{"compound": "ScIrO4", "space_group": "P21/c", "method": "r2SCAN meta-GGA", "calculated direct band gap [eV]": 0.36}